DFT results

We ran r²SCAN on TiCoBi (space group F-43m) and found that its shear modulus of elasticity is 62 GPa and its Young's modulus E is 162 GPa.
When ZnSiO₃ ilmenite is calculated with r²SCAN, the shear modulus of elasticity is 77 GPa and the Young's modulus E is 206 GPa.